First-principles data

Q: What does r2SCAN+rVV10 give for TiYGe (space group I4/mmm)?
A: The shear modulus is 62 GPa and the Young's modulus is 152 GPa.